DFT results

In_Hf near the a-HfO₂/a-InGaZn₄O₇ interface, a-HfO₂ side, 2.0 Å from interface 2, site with 8 O nearest neighbors / r²SCAN (remark: one site in one model; one charge is only metastable; the glass itself may hold the carrier; includes a wider rearrangement of the stack; involves a charge at which the stack's own anions bond to each other; not converged with the cell's size; the same calculation in HSE06 missed its lab check) / Fermi level above the amorphous InGaZn₄O₇ VBM at which charge states +1 and 0 have equal formation energy -0.11 eV